PBEsol+D3(BJ) predicts that CGeSiSn (Pmn21) (uniaxial strain ∥ [001]: -1%) has an elastic strain energy of 0.677 meV per atom and a uniaxial stress (tension positive) of -1.157 GPa.
PET-OMAD-S (machine-learned potential) predicts that ZrAgZnC2 (I-4m2) has a volume of 18.3 Å^3/atom.
In experiments on SrSe (Fm-3m), the band gap is 3.81 eV (NaCl structure, 2 K, indirect, X-Gamma). revPBE predicts that rocksalt strontium monoselenide (Fm-3m) has a calculated energy band gap of 2.24 eV.
HSE gives CaTiO2S (P4/mmm) (on the lattice of CaTiO2Se) a calculated energy band gap of 2.12 eV.
GGA-PBE gives Mg4MnO5 (R-3m) a net magnetic moment μ of 0.50 Bohr magnetons per atom.
rev-vdW-DF2 predicts that PdSSe (Pca21) ((001) in-plane biaxial strain of +1.6%, no out-of-plane cell relaxation) has a mean nearest-neighbour distance of 2.311 Å, a shortest center-to-vertex distance in the Se coordination polyhedron of 2.279 Å and a longest Se–X distance (X = first-shell neighbor) of 2.494 Å.
GGA-PBEsol predicts that AlGaIn4P6 (Cm) (uniaxial strain ∥ [100]: -1.5%) has an average electron effective mass of 0.10 m₀.
In the lab, unstrained MnTiO3 (R-3) shows an ordered moment of 4.6 μB (for Mn, neutron diffraction). GGA-PBE predicts that pyrophanite (MnTiO3) (R-3) (-1.5% biaxial strain in the (0001) plane) has a largest atomic spin magnetic moment of 3.805 μB.